BEEF-vdW gives the (001) facet of BaCaPt (P4/nmm) (film thickness 16.1 Å) (remark: doubtful: it includes the strain energy of another functional's geometry) a specific surface energy of 0.29 J m-2.
HSE06 predicts that the (110) facet of ordered NaBr0.2I0.8 (I4/mmm) (film thickness 12.7 Å) has a specific surface energy of 0.09 J m-2.
vdW-DF3-opt1 gives the (100) facet of Cu2SiSe3 (Cmc2_1) (film thickness 17.2 Å) (remark: doubtful: it includes the strain energy of another functional's geometry) a specific surface energy of 0.33 J m-2.
HISS gives the (100) facet of Y3Pt2Ni (P2_1/m) (film thickness 10.9 Å) (remark: doubtful: it includes the strain energy of another functional's geometry) a specific surface energy of 1.14 J m-2.
SG4 predicts that the (100) facet of ScNiC2 (P4/nmm) (film thickness 10.0 Å) (remark: doubtful: it includes the strain energy of another functional's geometry) has a specific surface energy of 2.27 J m-2.
HSE06 predicts that the (100) facet of Ca8Ga2Si (C2/m) (film thickness 8.5 Å) (remark: doubtful: it includes the strain energy of another functional's geometry) has a specific surface energy of 0.69 J m-2.
HSE06 gives the (010) surface of Ba2SeTe (Pmmn) (10.2 Å film) a specific surface energy of 0.27 J m-2.
LDA gives the (100) surface of V5Cr (Cmmm) (8.3 Å film) (remark: doubtful: it includes the strain energy of another functional's geometry) a specific surface energy of 2.91 J m-2.
r²SCAN predicts that the (001) facet of TiNb4C4 (I4/m) (film thickness 6.7 Å) has a specific surface energy of 1.80 J m-2.
MS-PBEl predicts that the (110) facet of Sc2PtPd (Fm-3m) (film thickness 11.5 Å) (remark: doubtful: it includes the strain energy of another functional's geometry) has a specific surface energy of 1.28 J m-2.
PET-OMat-S (machine-learned potential) predicts that the (101) surface of TaPd5Al4 (P4/mmm) (8.7 Å film) has a specific surface energy of 1.62 J m-2.
PBEsol predicts that the (101) facet of VWSn (I4/mmm) (film thickness 6.2 Å) has a specific surface energy of 2.27 J m-2.
HSE12s gives the (11-20) facet of BaPdZn2 (R3m) (film thickness 6.6 Å) (remark: doubtful: it includes the strain energy of another functional's geometry) a specific surface energy of 0.66 J m-2.
PBEsol gives the (100) facet of GdCuO3 (Pnma) (film thickness 12.5 Å) a specific surface energy of 1.03 J m-2.
HSE06 predicts that the (001) facet of KFeCl4 (P2_1/c) (film thickness 14.6 Å) has a specific surface energy of 0.04 J m-2.
r²SCAN+rVV10 gives the (11-20) facet of NiSiP2 (P3m1) (film thickness 6.9 Å) a specific surface energy of 1.26 J m-2.
PBEsol predicts that the (010) surface of ZrTi3N2 (Amm2) (13.9 Å film) has a specific surface energy of 2.34 J m-2.
LDA gives the (100) facet of MgSO4 (I-4) (film thickness 5.2 Å) (remark: doubtful: it includes the strain energy of another functional's geometry) a specific surface energy of 0.31 J m-2.
HISS+SOC predicts that the (100) facet of Zr4RhGe (I422) (film thickness 13.1 Å) (remark: doubtful: it includes the strain energy of another functional's geometry) has a specific surface energy of 2.12 J m-2.
HSE06 predicts that the (010) facet of ordered Hf0.25Ti1.75N (Imm2) (film thickness 3.5 Å) (remark: doubtful: it includes the strain energy of another functional's geometry) has a specific surface energy of 2.49 J m-2.
PBEsol predicts that the (111) facet of Na2PdH6 (Fm-3m) (film thickness 12.5 Å) has a specific surface energy of 0.19 J m-2.
PET-OMat-S (machine-learned potential) gives the (10-10) surface of Sc3CoIn (P63/mmc) (5.9 Å film) a specific surface energy of 0.83 J m-2.
r²SCAN gives the (11-20) facet of GaAl2N2P (P3m1) (film thickness 10.0 Å) a specific surface energy of 0.68 J m-2.
PET-OMat-S (machine-learned potential) predicts that the (11-20) surface of LaNiSi2 (R-3m) (3.9 Å film) has a specific surface energy of 1.24 J m-2.